DFT results

Fe<sub>4</sub>Ru<sub>8</sub>MgInGa<sub>2</sub> (I4/mmm, no. 139) by PBEsol => density ρ 10.16 g/cc, average nearest-neighbor distance ⟨d<sub>NN</sub>⟩ 2.557 Å, lattice parameter a 5.969 Å, lattice parameter c 12.03 Å, average distance d<sub>avg</sub> from In to the 14 nearest atoms 2.801 Å, average distance d<sub>avg</sub> from Mg to the 14 nearest atoms 2.770 Å
SrPbCdO<sub>2</sub>Cl<sub>2</sub> (Cm, no. 8), substitutional Se on the Cl site (Se<sub>Cl</sub>) (next to 2 Cd and 2 Sr), 1 of 8 replaced by MACE-MPA-0 (machine-learned potential) => ΔE<sub>sub</sub> 1.85 eV
BaNi<sub>3</sub>Ge<sub>2</sub> (P6<sub>3</sub>/mmc, no. 194) by vdW-DF => DOS near E<sub>F</sub> (about ±0.4 eV) 0.643 states/eV per atom
BaPdO<sub>3</sub> (P6<sub>3</sub>mc, no. 186) by PBEsol => c<sub>44</sub> 11.82 GPa, Voigt-Reuss-Hill Poisson ratio ν<sub>VRH</sub> 0.324
LiCa<sub>2</sub>Y<sub>3</sub>S<sub>6</sub> (C2/m, no. 12) by PET-OMat-S (machine-learned potential) => polycrystalline shear modulus in the Voigt-Reuss-Hill approximation 42.17 GPa, Young's modulus (Voigt–Reuss–Hill average) 103.9 GPa, maximum phonon frequency at Γ (simulation cell) 285.9 cm-1, mixing enthalpy with respect to R-3m CaYS<sub>2</sub> and R-3m LiYS<sub>2</sub> -10.18 meV/atom, Voigt-Reuss-Hill Poisson ratio ν<sub>VRH</sub> 0.232, longitudinal acoustic velocity (polycrystalline average) 5.870 km s⁻¹
Zr<sub>4</sub>RuOs<sub>3</sub>Fe<sub>4</sub>Sn<sub>4</sub> (P-43m, no. 215) by HSE06 => density ρ 11.36 g/cc, average nearest-neighbor distance ⟨d<sub>NN</sub>⟩ 2.716 Å, lattice parameter a 6.329 Å, average distance d<sub>avg</sub> from Ru to the 8 nearest atoms 2.785 Å, average distance d<sub>avg</sub> from Os to the 8 nearest atoms 2.756 Å
Hf3TiP5 (Cm) by r2SCAN => calculated VBM–CBM gap 0.00 eV
(010)-oriented SrCa<sub>5</sub>Se<sub>6</sub> surface (C2/m, no. 12), film thickness 12.6 Å by HSE06 => surface energy σ 0.85 J/m²
Ti<sub>2</sub>Cr<sub>2</sub>N<sub>3</sub> (Fmmm, no. 69) by SCAN+rVV10 => calculated VBM–CBM gap 0.00 eV
Nb4GaGe (P4/mcc) by optB88-vdW => DOS near E<sub>F</sub> (about ±0.4 eV) 0.718 states/eV per atom
TiCu2 (P6/mmm), (10-10) surface, 10.9 Å film by PBEsol => surface energy σ 2.37 J/m²
NbCo4Al (F-43m), Zn substituting for Al, 1 in 4 by r2SCAN => ΔE<sub>sub</sub> 0.71 eV
IrCo2 (P-6m2), (11-20) surface, 7.8 Å film by PBEsol (remark: not the ground state) => average nearest-neighbor distance ⟨d<sub>NN</sub>⟩ 2.425 Å, film thickness measured between the outermost atomic centers 6.525 Å, shortest interatomic distance 2.340 Å
(11-20)-oriented ScBN<sub>2</sub> surface (P3m1, no. 156), film thickness 6.1 Å by r2SCAN => electron affinity χ 1.31 eV
ZnGaBi (F-43m, no. 216), neutral Bi on the Ga site (Bi<sub>Ga</sub>), 24-atom supercell, referenced to the pure elements by PBEsol (remark: doubtful) => formation enthalpy 0.48 eV
La<sub>2</sub>Pt<sub>4</sub>GeSi<sub>3</sub> (P-4m2, no. 115), neutral Pt on the Si site (Pt<sub>Si</sub>) (5-fold site), supercell size: 30 atoms by PBEsol => DOS near E<sub>F</sub> (about ±0.4 eV) 0.484 states/eV per atom
(100)-oriented SrMgGe surface (Pnma, no. 62), film thickness 15.5 Å by HSE06 (remark: doubtful: it includes the strain energy of another functional's geometry) => surface energy σ 1.13 J/m²
Mo4ReS9Te (Cm, #8), 2D slab, 2L by HSE06+D3(BJ) => calculated VBM–CBM gap 0.00 eV
TaSi<sub>2</sub> (P3<sub>2</sub>12, no. 153), substitutional Mo on the Ta site (Mo<sub>Ta</sub>), 1 of 9 replaced by HSE06 => ΔE<sub>sub</sub> 0.22 eV
CaAgPb<sub>2</sub> (P4/nmm, no. 129) by r2SCAN => lattice parameter a 4.680 Å, lattice parameter c 9.708 Å, density ρ 8.782 g/cc, average nearest-neighbor distance ⟨d<sub>NN</sub>⟩ 3.128 Å, average distance d<sub>avg</sub> from Ag to the 12 nearest atoms 3.173 Å
Lu<sub>4</sub>Zr<sub>3</sub>O<sub>12</sub> (P-1, no. 2), substitutional Sc on the Zr site (Sc<sub>Zr</sub>) (site 2 of 2), 1 of 6 replaced by PBEsol => calculated width of the largest electronic gap close to E<sub>F</sub> 4.098 eV, calculated electronic gap between occupied and empty levels 0.000 eV
BaTiS<sub>4</sub> (C2/c, no. 15) by r2SCAN (remark: doubtful) => harmonic mean of the directional hole effective masses 1.144 m_0
Rh<sub>2</sub>B (Pnnm, no. 58) by PET-MAD-S 1.6 (machine-learned potential) (remark: doubtful: it relaxed to a cell whose proportions differ from the given one's by over 8%) => volume 11.9 Å3/atom
fergusonite GdTaO<sub>4</sub> (C2/c, no. 15), substitutional vanadium on the Ta site, 1 of 4 replaced by HSE06 => ΔE<sub>sub</sub> 1.98 eV
Sc<sub>3</sub>ZrN<sub>4</sub> (Cmmm, no. 65), neutral Zr vacancy defect (Vac<sub>Zr</sub>), 32-atom supercell, referenced to the pure elements by r2SCAN => formation enthalpy 5.38 eV
Ti2TaMo2 (R-3m), (0001) surface, 4.6 Å film by HISS+SOC (remark: doubtful: it includes the strain energy of another functional's geometry) => surface energy σ 2.55 J/m²
BaYAgS<sub>2</sub>Se (Cmcm, no. 63), substitutional As on the Se site (As<sub>Se</sub>), 1 of 6 replaced by r2SCAN => ΔE<sub>sub</sub> 2.29 eV
Ta3WC4 (C2/m) by r2SCAN => DOS near E<sub>F</sub> (about ±0.4 eV) 0.336 states/eV per atom
(100)-oriented MnBiS<sub>2</sub>Br surface (C2/m, no. 12), film thickness 12.5 Å by LDA (remark: not the ground state) => net magnetization 1.00 Bohr magnetons per atom
Al<sub>4</sub>Ta<sub>2</sub>C<sub>5</sub> (C2/m, no. 12), neutral Al vacancy defect (Vac<sub>Al</sub>) (4-fold site), 33-atom supercell, referenced to the pure elements by HSE06 (remark: doubtful: it includes the strain energy of another functional's geometry) => formation enthalpy 5.20 eV
Nb2Ni (I4/mcm), (101) surface, 11.4 Å film by r2SCAN => average nearest-neighbor distance ⟨d<sub>NN</sub>⟩ 2.528 Å, film thickness measured between the outermost atomic centers 9.875 Å, shortest interatomic distance 2.411 Å
La<sub>2</sub>ZnGa<sub>3</sub>Al<sub>4</sub> (P-4m2, no. 115), substitutional Hg on the Ga site (Hg<sub>Ga</sub>) (5-fold site), 1 of 12 replaced by HSE06 => DOS near E<sub>F</sub> (about ±0.4 eV) 0.327 states/eV per atom